Computed values

At the r2SCAN meta-GGA level, orthorhombic lanthanum platinum silicide (La2Pt3Si) in Pmm2, No. 25 shows a field gradient Vzz (Si) of 4.37 ×10²¹ V/m² and a field gradient's asymmetry (Si) of 0.16.
At the r2SCAN meta-GGA level, rhombohedral Ta-Cr-Zn compound TaCrZn in R-3m, No. 166 shows a field gradient Vzz (Zn) of -2.20 ×10²¹ V/m², a field gradient's asymmetry (Zn) of 0.43, a quadrupole coupling size (Zn) of 6.49 MHz and a highest NQR line (Zn) of 1.88 MHz.
At the r2SCAN meta-GGA level, monoclinic TlSc(SeO4)2 in C2/m, No. 12 shows a field gradient Vzz (Tl) of -5.92 ×10²¹ V/m², a field gradient's asymmetry (Tl) of 0.20, a field gradient Vzz (Sc) of -1.14 ×10²¹ V/m², a field gradient's asymmetry (Sc) of 0.88, a quadrupole coupling size (Sc) of 6.04 MHz and a highest NQR line (Sc) of 1.19 MHz.
At the r2SCAN meta-GGA level, Y3RuCu2 in P4/mmm shows a field gradient Vzz (Ru) of 2.84 ×10²¹ V/m², a field gradient's asymmetry (Ru) of 0.00, a quadrupole coupling size (Ru) of 31.6 MHz, a highest NQR line (Ru) of 9.48 MHz, a field gradient Vzz (Cu) of -0.54 ×10²¹ V/m² and a field gradient's asymmetry (Cu) of 0.00.
At the r2SCAN meta-GGA level, orthorhombic Ca-Pd-Sn compound Ca3Pd2Sn7 in Cmmm, No. 65 shows a field gradient Vzz (Pd) of -2.06 ×10²¹ V/m², a field gradient's asymmetry (Pd) of 0.14, a quadrupole coupling size (Pd) of 32.9 MHz and a highest NQR line (Pd) of 9.84 MHz.
At the r2SCAN meta-GGA level, Sc2PdAgGa4 in Amm2 shows a field gradient Vzz (Pd) of 3.56 ×10²¹ V/m², a field gradient's asymmetry (Pd) of 0.69, a quadrupole coupling size (Pd) of 56.8 MHz, a highest NQR line (Pd) of 15.8 MHz, a field gradient Vzz (Ag) of 3.47 ×10²¹ V/m² and a field gradient's asymmetry (Ag) of 0.26.
According to r2SCAN meta-GGA, orthorhombic barium platinum titanium oxide (Ba4PtTi2O10) in Cmce, No. 64 has a field gradient Vzz (Ti) of -0.64 ×10²¹ V/m², a field gradient's asymmetry (Ti) of 0.69, a quadrupole coupling size (Ti) of 3.83 MHz and a highest NQR line (Ti) of 0.779 MHz.
At the r2SCAN meta-GGA level, orthorhombic ordered Sr0.5Ca0.5ZrO3 in Cmmm, No. 65 shows a field gradient Vzz (Sr) of 10.8 ×10²¹ V/m², a field gradient's asymmetry (Sr) of 0.60, a quadrupole coupling size (Sr) of 80.0 MHz, a highest NQR line (Sr) of 12.9 MHz, a field gradient Vzz (Ca) of 4.21 ×10²¹ V/m² and a field gradient's asymmetry (Ca) of 0.79.
At the r²SCAN+U level, rhombohedral barium cobalt oxide (Ba2Co9O14) in R-3, No. 148 shows a field gradient Vzz (Ba) of 13.7 ×10²¹ V/m², a field gradient's asymmetry (Ba) of 0.00, a quadrupole coupling size (Ba) of 78.1 MHz and a highest NQR line (Ba) of 39.1 MHz.
At the r2SCAN meta-GGA level, rhombohedral ordered Y2AgIn0.5Al0.5 in R-3m, No. 166 shows a field gradient Vzz (Ag) of 0.28 ×10²¹ V/m², a field gradient's asymmetry (Ag) of 0.00, a field gradient Vzz (In) of 0.92 ×10²¹ V/m², a field gradient's asymmetry (In) of 0.00, a quadrupole coupling size (In) of 17.2 MHz and a highest NQR line (In) of 2.87 MHz.
According to r2SCAN meta-GGA, orthorhombic ordered Ba0.5Sr0.5PdAl2 in Amm2, No. 38 has a field gradient Vzz (Ba) of -11.4 ×10²¹ V/m², a field gradient's asymmetry (Ba) of 0.92, a quadrupole coupling size (Ba) of 65.2 MHz, a highest NQR line (Ba) of 36.9 MHz, a field gradient Vzz (Sr) of 7.19 ×10²¹ V/m² and a field gradient's asymmetry (Sr) of 0.96.
According to r2SCAN meta-GGA, tetragonal Sc-Mg-Rh compound Sc3MgRh2 in P4/mmm, No. 123 has a field gradient Vzz (Mg) of 0.60 ×10²¹ V/m², a field gradient's asymmetry (Mg) of 0.00, a quadrupole coupling size (Mg) of 2.86 MHz, a highest NQR line (Mg) of 0.859 MHz, a field gradient Vzz (Rh) of -1.15 ×10²¹ V/m² and a field gradient's asymmetry (Rh) of 0.00.
At the r2SCAN meta-GGA level, Na3Li2RuO6 in C2/m shows a field gradient Vzz (Li) of 0.04 ×10²¹ V/m², a field gradient's asymmetry (Li) of 0.41, a quadrupole coupling size (Li) of 0.041 MHz, a highest NQR line (Li) of 0.021 MHz, a field gradient Vzz (Ru) of -4.12 ×10²¹ V/m² and a field gradient's asymmetry (Ru) of 0.73.
At the r2SCAN meta-GGA level, hexagonal Mg-Cu-Zn compound MgCu3Zn3 in P63/m, No. 176 shows a field gradient Vzz (Mg) of -0.31 ×10²¹ V/m², a field gradient's asymmetry (Mg) of 0.00, a quadrupole coupling size (Mg) of 1.49 MHz, a highest NQR line (Mg) of 0.448 MHz, a field gradient Vzz (Cu) of 1.54 ×10²¹ V/m² and a field gradient's asymmetry (Cu) of 0.49.
At the r2SCAN meta-GGA level, CaCu2Si in R3m shows a field gradient Vzz (Ca) of -2.55 ×10²¹ V/m², a field gradient's asymmetry (Ca) of 0.00, a quadrupole coupling size (Ca) of 2.51 MHz, a highest NQR line (Ca) of 0.539 MHz, a field gradient Vzz (Si) of 1.31 ×10²¹ V/m² and a field gradient's asymmetry (Si) of 0.00.
According to r2SCAN meta-GGA, tetragonal Ca-Pt-Ga-Al compound Ca2Pt3GaAl4 in P-4m2, No. 115 has a field gradient Vzz (Ca) of 1.64 ×10²¹ V/m², a field gradient's asymmetry (Ca) of 0.27, a quadrupole coupling size (Ca) of 1.61 MHz, a highest NQR line (Ca) of 0.343 MHz, a field gradient Vzz (Ga) of -4.81 ×10²¹ V/m² and a field gradient's asymmetry (Ga) of 0.00.